Simulation summary

Cs2Mg2KTlTe4 [Cm], +1.5% shear strain between [100] and [010] / PBEsol / direction-averaged hole mass m_h (harmonic mean) 0.675 m0 / E_strain 0.342 meV/atom / shear component of the stress tensor 0.181 GPa
MgAl2O4 spinel, -0.5% biaxial strain in the (110) plane / PBEsol (remark: doubtful) / direction-averaged hole mass m_h (harmonic mean) 2.313 m0
CaB2O4 [Cccm] / LAK (remark: doubtful) / direction-averaged hole mass m_h (harmonic mean) 1.367 m0
CSe2 [R-3m] / LDA / direction-averaged hole mass m_h (harmonic mean) 0.522 m0 / elastic stiffness constant C11 17.97 GPa / elastic stiffness constant C12 13.18 GPa / elastic stiffness constant C13 0.72 GPa / elastic stiffness constant C33 67.64 GPa
PbCdSn2TeSe3 [C2] / r2SCAN (remark: doubtful: the gap is so narrow that the bands may be inverted) / direction-averaged hole mass m_h (harmonic mean) 0.187 m0
n = 2 Ruddlesden–Popper Sr3Ti2O7 / r2SCAN / direction-averaged hole mass m_h (harmonic mean) 1.403 m0
C4H12F4O2Se2Sn2 [P-1], +1.2% uniaxial strain along [100] / rVV10 / direction-averaged hole mass m_h (harmonic mean) 2.521 m0 / E_strain 0.068 meV/atom / uniaxial stress (tension positive) 0.149 GPa
pyrochlore-type La2Zr2O7, +2% biaxial strain in the (001) plane, other dimensions held / HLE16 (remark: doubtful) / direction-averaged hole mass m_h (harmonic mean) 0.981 m0
MgNbRuAl [F-43m] / PBEsol (remark: doubtful) / direction-averaged hole mass m_h (harmonic mean) 0.352 m0
KNiO6I [P312], +2.4% uniaxial strain along [0001] / LDA (remark: doubtful) / direction-averaged hole mass m_h (harmonic mean) 4.185 m0
CdB2O4 [Cccm] / PBEsol (remark: doubtful) / direction-averaged hole mass m_h (harmonic mean) 1.709 m0
CsNaPdSi2 [P-6m2] / r2SCAN / direction-averaged hole mass m_h (harmonic mean) 0.455 m0 / G_VRH 8.55 GPa / E_VRH 22.73 GPa / Poisson's ratio (Hill) 0.329
B7As3Sb4 [R3], -3.6% biaxial strain in the (0001) plane, other dimensions held / PBEsol / direction-averaged hole mass m_h (harmonic mean) 0.242 m0 / average of the two in-plane principal stresses (tension taken as positive) -13.52 GPa
anti-Ruddlesden–Popper Ca4As2O [I4/mmm], +1.5% biaxial strain in the (100) plane / PBEsol / direction-averaged hole mass m_h (harmonic mean) 0.303 m0 / E_strain 4.155 meV/atom / average of the two in-plane principal stresses (tension taken as positive) 2.042 GPa
C2H7N3O2 [P-1] / r2SCAN+D4 (remark: doubtful) / direction-averaged hole mass m_h (harmonic mean) 3.511 m0
ilmenite-type ZnSnO3 / PBEsol / direction-averaged hole mass m_h (harmonic mean) 2.509 m0